An In$_\text{Hf}$-N$_\text{O}$ pair in monoclinic HfO$_{2}$ (charge +3, spin 1/2, on the O site with 3 Hf at a mean 2.08 Å, about C1 symmetry, nucleus: Hf with 7 O at 2.02 to 2.24 Å and 1 N at 2.58 Å, 2.58 Å from the atom with the most spin) was studied in DD-PBE0 on HSE06 geometries, where its net spin on the atom (in its Voronoi cell) equals 0.001 electrons. Within r2SCAN on HSE06 geometries, vanadium substituting for Si adjacent to H in an interstitial position in 4H-SiC (P6$_{3}$mc) (4H polytype, charge 0, spin 1, on the quasi-cubic site of Si, about Cs symmetry, nucleus: Si with 4 C at 1.84 to 1.90 Å, 3.15 Å from the atom with the most spin, mean of 2 alike) is found to have a net spin on the atom (in its Voronoi cell) of 0.007 electrons.